First-principles data

According to DFT-r2SCAN, CaCuF4 (I4/mcm) (at 300 K) has an intragrain lattice thermal conductivity along a for a grain size of 100 nm of 3.6 W m-1 K-1, a lattice thermal conductivity κ<sub>L</sub> of an individual 100 nm crystallite along the b axis of 3.6 W m-1 K-1 and a single-grain lattice thermal conductivity κ<sub>l</sub> (c axis, 100 nm grain) of 3.7 W m-1 K-1.
At the DFT-r2SCAN level, monoclinic IrTiSr<sub>2</sub>O<sub>6</sub> (C2/m, #12) (at T = 600 K) (remark: metallic, and in good metals electrons carry most of the heat; the lattice part leaves out scattering by electrons, so may be too high) shows an intragrain lattice thermal conductivity along a for a grain size of 100 nm of 2.1 W m-1 K-1, a lattice thermal conductivity κ<sub>L</sub> of an individual 100 nm crystallite along the b axis of 2.3 W m-1 K-1 and a single-grain lattice thermal conductivity κ<sub>l</sub> (c axis, 100 nm grain) of 2.2 W m-1 K-1.
At the r²SCAN+U level, Ba4Co6F19 (C2) (at 300 K) shows an intragrain lattice thermal conductivity along a for a grain size of 100 nm of 1.6 W m-1 K-1, a lattice thermal conductivity κ<sub>L</sub> of an individual 100 nm crystallite along the b axis of 1.4 W m-1 K-1 and a single-grain lattice thermal conductivity κ<sub>l</sub> (c axis, 100 nm grain) of 1.6 W m-1 K-1.
At the DFT-r2SCAN level, monoclinic Li<sub>3</sub>YB<sub>2</sub>O<sub>6</sub> (P2<sub>1</sub>/c, #14) (at T = 300 K) shows an intragrain lattice thermal conductivity along a for a grain size of 100 nm of 3.0 W m-1 K-1, a lattice thermal conductivity κ<sub>L</sub> of an individual 100 nm crystallite along the b axis of 2.3 W m-1 K-1 and a single-grain lattice thermal conductivity κ<sub>l</sub> (c axis, 100 nm grain) of 2.5 W m-1 K-1.
At the DFT-r2SCAN level, monoclinic ZrLaBaN<sub>3</sub> (P2<sub>1</sub>/m, #11) (at T = 600 K) shows an intragrain lattice thermal conductivity along a for a grain size of 100 nm of 2.0 W m-1 K-1, a lattice thermal conductivity κ<sub>L</sub> of an individual 100 nm crystallite along the b axis of 2.2 W m-1 K-1 and a single-grain lattice thermal conductivity κ<sub>l</sub> (c axis, 100 nm grain) of 1.8 W m-1 K-1.
According to DFT-r2SCAN, triclinic Ca<sub>5</sub>Ge<sub>3</sub>O<sub>11</sub> (P-1, #2) (at T = 600 K) has an intragrain lattice thermal conductivity along a for a grain size of 100 nm of 1.4 W m-1 K-1, a lattice thermal conductivity κ<sub>L</sub> of an individual 100 nm crystallite along the b axis of 1.4 W m-1 K-1 and a single-grain lattice thermal conductivity κ<sub>l</sub> (c axis, 100 nm grain) of 1.2 W m-1 K-1.
At the DFT-r2SCAN level, BaSiTeO6 (P312) (at 300 K) shows an intragrain lattice thermal conductivity along a for a grain size of 100 nm of 7.5 W m-1 K-1, a lattice thermal conductivity κ<sub>L</sub> of an individual 100 nm crystallite along the b axis of 7.5 W m-1 K-1 and a single-grain lattice thermal conductivity κ<sub>l</sub> (c axis, 100 nm grain) of 3.1 W m-1 K-1.
At the r²SCAN+U level, CuCoGaO4 (Imma) (at 300 K) shows an intragrain lattice thermal conductivity along a for a grain size of 100 nm of 12 W m-1 K-1, a lattice thermal conductivity κ<sub>L</sub> of an individual 100 nm crystallite along the b axis of 12 W m-1 K-1 and a single-grain lattice thermal conductivity κ<sub>l</sub> (c axis, 100 nm grain) of 11 W m-1 K-1.
At the DFT-r2SCAN level, triclinic NaSi<sub>3</sub>BO<sub>8</sub> (P-1, #2) (at T = 600 K) shows an intragrain lattice thermal conductivity along a for a grain size of 100 nm of 2.4 W m-1 K-1, a lattice thermal conductivity κ<sub>L</sub> of an individual 100 nm crystallite along the b axis of 2.2 W m-1 K-1 and a single-grain lattice thermal conductivity κ<sub>l</sub> (c axis, 100 nm grain) of 2.2 W m-1 K-1.
According to DFT-r2SCAN, orthorhombic FeTeS (Pmn2<sub>1</sub>, #31) (at T = 300 K) has an intragrain lattice thermal conductivity along a for a grain size of 100 nm of 11 W m-1 K-1, a lattice thermal conductivity κ<sub>L</sub> of an individual 100 nm crystallite along the b axis of 6.4 W m-1 K-1 and a single-grain lattice thermal conductivity κ<sub>l</sub> (c axis, 100 nm grain) of 7.8 W m-1 K-1.
At the DFT-r2SCAN level, orthorhombic MoHoB<sub>4</sub> (Pbam, #55) (at T = 600 K) shows an intragrain lattice thermal conductivity along a for a grain size of 100 nm of 6.7 W m-1 K-1, a lattice thermal conductivity κ<sub>L</sub> of an individual 100 nm crystallite along the b axis of 5.9 W m-1 K-1 and a single-grain lattice thermal conductivity κ<sub>l</sub> (c axis, 100 nm grain) of 7.0 W m-1 K-1.
According to DFT-r2SCAN, chernovite-(Y) (YAsO<sub>4</sub>) (at T = 300 K) has an intragrain lattice thermal conductivity along a for a grain size of 100 nm of 7.3 W m-1 K-1, a lattice thermal conductivity κ<sub>L</sub> of an individual 100 nm crystallite along the b axis of 7.3 W m-1 K-1 and a single-grain lattice thermal conductivity κ<sub>l</sub> (c axis, 100 nm grain) of 12 W m-1 K-1.
At the r²SCAN+rVV10 level, ZrTeS2 (P21/m) (at 600 K) shows an intragrain lattice thermal conductivity along a for a grain size of 100 nm of 3.0 W m-1 K-1, a lattice thermal conductivity κ<sub>L</sub> of an individual 100 nm crystallite along the b axis of 3.6 W m-1 K-1 and a single-grain lattice thermal conductivity κ<sub>l</sub> (c axis, 100 nm grain) of 0.44 W m-1 K-1.
According to r²SCAN+U, rhombohedral RhFeBa<sub>3</sub>O<sub>6</sub> (R-3c, #167) (at T = 600 K) has an intragrain lattice thermal conductivity along a for a grain size of 100 nm of 1.6 W m-1 K-1, a lattice thermal conductivity κ<sub>L</sub> of an individual 100 nm crystallite along the b axis of 1.6 W m-1 K-1 and a single-grain lattice thermal conductivity κ<sub>l</sub> (c axis, 100 nm grain) of 3.4 W m-1 K-1.
According to DFT-r2SCAN, hexagonal CmCl<sub>3</sub> (P6<sub>3</sub>/m, #176) (at T = 600 K) has an intragrain lattice thermal conductivity along a for a grain size of 100 nm of 0.77 W m-1 K-1, a lattice thermal conductivity κ<sub>L</sub> of an individual 100 nm crystallite along the b axis of 0.77 W m-1 K-1 and a single-grain lattice thermal conductivity κ<sub>l</sub> (c axis, 100 nm grain) of 1.2 W m-1 K-1.
At the DFT-r2SCAN level, triclinic ZrHf<sub>7</sub>O<sub>16</sub> (P-1, #2) (at T = 300 K) shows an intragrain lattice thermal conductivity along a for a grain size of 100 nm of 6.3 W m-1 K-1, a lattice thermal conductivity κ<sub>L</sub> of an individual 100 nm crystallite along the b axis of 6.3 W m-1 K-1 and a single-grain lattice thermal conductivity κ<sub>l</sub> (c axis, 100 nm grain) of 6.1 W m-1 K-1.
According to DFT-r2SCAN, rhombohedral Y<sub>3</sub>O<sub>3</sub>S (R-3, #148) (at T = 600 K) has an intragrain lattice thermal conductivity along a for a grain size of 100 nm of 4.8 W m-1 K-1, a lattice thermal conductivity κ<sub>L</sub> of an individual 100 nm crystallite along the b axis of 4.8 W m-1 K-1 and a single-grain lattice thermal conductivity κ<sub>l</sub> (c axis, 100 nm grain) of 2.6 W m-1 K-1.
At the DFT-r2SCAN level, Al3O3N (Pnma) (at 300 K) shows an intragrain lattice thermal conductivity along a for a grain size of 100 nm of 20 W m-1 K-1, a lattice thermal conductivity κ<sub>L</sub> of an individual 100 nm crystallite along the b axis of 19 W m-1 K-1 and a single-grain lattice thermal conductivity κ<sub>l</sub> (c axis, 100 nm grain) of 18 W m-1 K-1.
According to DFT-r2SCAN, triclinic K<sub>2</sub>MgMo<sub>2</sub>O<sub>8</sub>·2H<sub>2</sub>O (P-1, #2) (at T = 300 K) has an intragrain lattice thermal conductivity along a for a grain size of 100 nm of 1.7 W m-1 K-1, a lattice thermal conductivity κ<sub>L</sub> of an individual 100 nm crystallite along the b axis of 1.5 W m-1 K-1 and a single-grain lattice thermal conductivity κ<sub>l</sub> (c axis, 100 nm grain) of 1.4 W m-1 K-1.
According to DFT-r2SCAN, PtP2O6 (Pmna) (at 300 K) has an intragrain lattice thermal conductivity along a for a grain size of 100 nm of 7.2 W m-1 K-1, a lattice thermal conductivity κ<sub>L</sub> of an individual 100 nm crystallite along the b axis of 15 W m-1 K-1 and a single-grain lattice thermal conductivity κ<sub>l</sub> (c axis, 100 nm grain) of 8.1 W m-1 K-1.
According to r²SCAN+rVV10, rhombohedral In<sub>4</sub>CdP<sub>4</sub>Se (R3m, #160) (at T = 300 K) has an intragrain lattice thermal conductivity along a for a grain size of 100 nm of 7.5 W m-1 K-1, a lattice thermal conductivity κ<sub>L</sub> of an individual 100 nm crystallite along the b axis of 7.5 W m-1 K-1 and a single-grain lattice thermal conductivity κ<sub>l</sub> (c axis, 100 nm grain) of 2.5 W m-1 K-1.
According to DFT-r2SCAN, SrSb2O6 (P63/mcm) (at 300 K) has an intragrain lattice thermal conductivity along a for a grain size of 100 nm of 8.4 W m-1 K-1, a lattice thermal conductivity κ<sub>L</sub> of an individual 100 nm crystallite along the b axis of 8.4 W m-1 K-1 and a single-grain lattice thermal conductivity κ<sub>l</sub> (c axis, 100 nm grain) of 3.6 W m-1 K-1.
At the r²SCAN+rVV10 level, hexagonal AcBr<sub>3</sub> (P6<sub>3</sub>/m, #176) (at T = 300 K) shows an intragrain lattice thermal conductivity along a for a grain size of 100 nm of 0.97 W m-1 K-1, a lattice thermal conductivity κ<sub>L</sub> of an individual 100 nm crystallite along the b axis of 0.97 W m-1 K-1 and a single-grain lattice thermal conductivity κ<sub>l</sub> (c axis, 100 nm grain) of 1.9 W m-1 K-1.
According to r²SCAN+rVV10, rhombohedral In<sub>2</sub>Mg<sub>3</sub>Se<sub>6</sub> (R3, #146) (at T = 300 K) has an intragrain lattice thermal conductivity along a for a grain size of 100 nm of 1.8 W m-1 K-1, a lattice thermal conductivity κ<sub>L</sub> of an individual 100 nm crystallite along the b axis of 1.8 W m-1 K-1 and a single-grain lattice thermal conductivity κ<sub>l</sub> (c axis, 100 nm grain) of 2.0 W m-1 K-1.